r2SCAN gives a neutral Al monovacancy (VAl) (next to 4 N) in tetragonal Al3N2P (I-4m2, no. 119) (supercell of 54 atoms) an average nearest-neighbor outward relaxation at the defect site of 0.216 Å and a largest displacement magnitude among host-lattice atoms of 0.234 Å.
PBEsol gives Zn incorporated on the Co sublattice (ZnCo) (next to 2 Co, 6 Ni and 4 Pt) in tetragonal Co3Ni3Pt2 (P-4m2, no. 115) (site fraction 1/12) a density of states within about 0.4 eV of the Fermi energy of 1.214 states/eV per atom, a spin polarization near the Fermi level of -54.98 %, a total magnetic moment per cell of 30.17 Bohr magnetons and a highest spin moment of any atom of 1.845 Bohr magnetons.
TM gives tetragonal BaFeP (P4/nmm, no. 129) (remark: doubtful: it includes the strain energy of another functional's geometry) an E_f of -0.75 eV atom⁻¹.
HSE06 predicts that a (110) slab of tetragonal AuLaYZn (P4mm, no. 99) (film 5.1 angstroms in thickness) (remark: doubtful) has a density of states within about 0.2 eV of the Fermi energy of 0.852 states/eV per atom.